Simulation summary

SevenNet-0 (machine-learned potential) predicts that monoclinic Mg2Y2Pd8Sn3Pb (space group Cm, monoclinic) has a B0 of 93 GPa.
DFT (PBEsol) gives VCu3O6 (space group Cmc21) a B0 of 50 GPa.
HSE06 hybrid DFT predicts that tetragonal Sr2Rh3AgSb4 (space group P-4m2, tetragonal) has a B0 of 93 GPa.
EAM (force field) predicts that Pt4NiPd5Cu2 (space group I4/mmm) has a B0 of 198 GPa.